Computed values

Ca3Li4Si2N6 (C2/m)
functional: r2SCAN
net magnetic moment μ: 0.0 μB per atom

Pt6ThB2 (R-3m)
functional: r2SCAN
net magnetic moment μ: 0.0 μB per atom

Ruddlesden-Popper Zn2K3F7
functional: r2SCAN
net magnetic moment μ: 0.0 μB per atom

IrLuSi3 (I4mm)
functional: r2SCAN
net magnetic moment μ: 0.0 μB per atom

AcSi2P2N7 (Pmn21)
functional: r2SCAN
net magnetic moment μ: 0.0 μB per atom

CaCsP (P6_3/mmc)
functional: r²SCAN+rVV10
net magnetic moment μ: 0.0 μB per atom

NaThBi4 (Cmcm)
functional: r²SCAN+rVV10
net magnetic moment μ: 0.0 μB per atom

AcTe (Fm-3m)
functional: r2SCAN
net magnetic moment μ: 0.0 μB per atom

GaCu (P4/mmm)
functional: r2SCAN
net magnetic moment μ: 0.0 μB per atom

PrCoGa3 (I4mm)
functional: LDA
remark: 4f moments left out
net magnetic moment μ: 0.0 μB per atom

ordered BaSe0.5S0.5 (R-3m)
functional: r2SCAN
net magnetic moment μ: 0.0 μB per atom

ferroelectric lithium tantalate
functional: r²SCAN+rVV10
net magnetic moment μ: 0.0 μB per atom

CeBa2O4 (Pbam)
functional: r2SCAN
net magnetic moment μ: 0.0 μB per atom

NiLiF4 (C2/m)
functional: r2SCAN
net magnetic moment μ: 0.0 μB per atom

PtTh2Si3 (Imm2)
functional: r²SCAN+rVV10
net magnetic moment μ: 0.0 μB per atom

Rb3K5Nb8N16 (Pc)
functional: r2SCAN
net magnetic moment μ: 0.0 μB per atom